Simulation summary

HSE06 run on cubic gallium monophosphide, Nb on the Ga site (Nb_Ga), charge +1, spin 1/2, about D2d symmetry, nucleus: P with 4 Ga at 2.35 to 2.37 Å, 5.94 Å from the atom with the most spin, mean of 4 alike (remark: the isotropic part lacks core polarization) finished: ³¹P principal hyperfine coupling constant (smallest in magnitude) = -0.67 MHz, ³¹P principal hyperfine coupling constant (intermediate in magnitude) = -0.68 MHz, ³¹P A-tensor principal component of greatest magnitude = -2.75 MHz
HSE06 run on ZB indium monophosphide, In vacancy defect next to an interstitial H atom (Vac_In–H_i), charge -1, spin 1/2, about Cs symmetry, nucleus: P with 3 In at 2.51 to 2.53 Å, 4.04 Å from the atom with the most spin, mean of 2 alike (remark: the isotropic part lacks core polarization) finished: ³¹P principal hyperfine coupling constant (smallest in magnitude) = 50.2 MHz, ³¹P principal hyperfine coupling constant (intermediate in magnitude) = 50.7 MHz, ³¹P A-tensor principal component of greatest magnitude = 69.8 MHz